[DFT (PBEsol)] stannite Cu2HgSiTe4 (I-42m), Pb substituting for Si, 1 in 4: substitution energy = 0.34 eV
[r2SCAN meta-GGA] rhombohedral double perovskite Ba₂BiTaO₆, neutral Ta-on-Ba antisite defect, simulation box of 40 atoms: net spin magnetisation per cell = 1 μ_B, maximum atom-resolved spin moment = 0.083 μ_B
[WC] BaGa2Ge2 (I4/mmm), (100) surface, 8.9 Å film (remark: doubtful: it includes the strain energy of another functional's geometry): γ_surf = 0.58 J/m2
[r2SCAN+SOC] monoclinic nickel tungstate (P2₁/c): magnetization M = 0.33 μ_B/atom